{"compound": "AlBAs2", "space_group": "P-4m2", "method": "PBEsol", "computed bandgap energy [eV]": 0.41}
{"compound": "CaMgAgAuZn", "space_group": "C2221", "method": "HSE06", "volume per atom [Å³/atom]": 21.8}